Simulation summary

shorted metal-ferroelectric-metal structure of Pca2_1 Hf0.5Zr0.5O2(001) with W(110) as top and bottom electrodes, 8 cation planes thick, ordered alloy, bcc W strained to fit the film, abrupt single-domain model, polarization counted from cubic fluorite, with Sr in place of all the outermost cations and 1 O removed for each outermost cation at its top interface; RPBE on r²SCAN+rVV10 geometries (remark: not checked against measurements; an energy is sensitive to the k-mesh); energy difference between the polarities (polarized up minus down): 0.03 J/m²
a shorted capacitor of tetragonal (P4mm) PbZr0.5Ti0.5O3 (001) between V(001) electrodes, 16 cation planes thick, ending in (Zr,Ti)O2 below and PbO above, ordered alloy, bcc V strained to fit the film, single domain; PBEsol with a finer k-mesh on r²SCAN+rVV10 geometries (remark: not checked against measurements; the electrode is strained by up to 5.3%; an interface reacted; an energy is sensitive to spin); energy difference between the polarities (polarized up minus down): 1.05 J/m²
a shorted capacitor of polar (Pca21) ZrO2 (001) between Mo(110) electrodes, 8 cation planes thick, bcc Mo strained to fit the film, abrupt single-domain model, polarization counted from cubic fluorite, with 1/2 O removed for each outermost cation at its top interface; PBEsol with a finer k-mesh on r²SCAN+rVV10 geometries (remark: not checked against measurements); energy difference between the polarities (polarized up minus down): 0.05 J/m²
a shorted capacitor of polar (Pca21) Hf0.5Zr0.5O2 (001) between Ta-ended TaN(111) electrodes, 8 cation planes thick, ordered alloy, rock-salt TaN strained to fit the film, abrupt single-domain model, polarization counted from cubic fluorite, with 1/2 O removed and 1/2 F added for each outermost cation at its top interface; spin-polarized r²SCAN+rVV10 on geometries relaxed without spin (remark: not checked against measurements; an electrode reconstructed); energy difference between the polarities (polarized up minus down): -0.40 J/m²